Computed values

Task: estimate the AFQMC on the volume (with the RPA's size correction) result for NaSnP (space group P63mc).
Answer: AFQMC equilibrium volume 25.19 Å³ per atom, volume correction ΔV/V from AFQMC 0.2 % and auxiliary-field QMC bulk modulus B 33 GPa